Formula  Symmetry  Case  Method  Remark  Electron work function [eV]
TaNbCSe2  P3m1  freestanding sheet, 3 layers  rev-vdW-DF2  doubtful: the differences between the cells may be largely numerical noise or rounding  5.2
Y2ZnAl(110) surface  Fm-3m  5.0 Å film  HSE06 hybrid DFT  -  3.4
MoCo3(100) surface  Pmmn  4.0 Å film  GGA-PBEsol  -  5.0
Pt3Te8  R-3  (0001) surface, 3.6 Å film  rVV10  -  4.1
LaNb2Al4  I4/mmm  (100) surface, 10.5 Å film  r²SCAN+SOC  -  4.3
TaAl(100) surface  I41/amd  9.8 Å film  optB88-vdW  -  4.6
ZrTaW2C4  P21/m  (010) surface, 7.8 Å film  r2SCAN meta-GGA  -  4.0
SrAgZn2In(010) surface  Imm2  8.7 Å film  WC  -  3.5
BaMgAu2Ga(100) surface  I-4m2  4.4 Å film  r2SCAN meta-GGA  -  2.6
Ti2VMoC4  R3m  (11-20) surface, 4.5 Å film  HSE12s  -  4.2
WPt5(010) surface  Cmmm  11.7 Å film  HSE12s  -  5.0
SrCa3Rh(001) surface  P-1  14.1 Å film  GGA-PBEsol  -  2.6
In8Al(100) surface  I4/mmm  15.2 Å film  HISS  -  4.1
Au4Ag3Al(110) surface  P4/mmm  4.2 Å film  HSE06 hybrid DFT  -  4.6
Ta4W3Mo4  C2/m  (100) surface, 14.3 Å film  SG4  -  3.8
Cu8Si(101) surface  I4/mmm  13.1 Å film  GGA-PBEsol  -  4.6